Computed values

| crystal | symmetry | case | theory | remark | result |
|---|---|---|---|---|---|
| Cu2 S3 Se1 Sn1 Zn1 | P1, No. 1 | S-site F, Wyckoff site 1a, x = 0.86, y = 0.87, z = 0.23 | r²SCAN with HSE06 band edges | further charges may be stable | transition level above valence band (+1/-1) 0.77 eV; transition level below conduction band (+1/-1) 0.39 eV |
| Mg1 S4 Zn3 | I-42m, No. 121 | antisite Zn on the S sublattice | HSE06 hybrid DFT | - | transition level above valence band (+2/+1) 2.03 eV; transition level below conduction band (+2/+1) 1.59 eV; transition level above valence band (+1/0) 2.15 eV; transition level below conduction band (+1/0) 1.47 eV; transition level above valence band (0/-1) 3.19 eV; transition level below conduction band (0/-1) 0.43 eV |